Computed values

Formula & Symmetry & Method & Density of states within about 0.2 eV of the Fermi level [states/eV per atom] \\
\hline
Hf$_3$TaN$_4$ & R$\bar{3}$m & DFT-LDA & 0.351 \\
VAlB4 & Pmmm & revPBE & 0.326 \\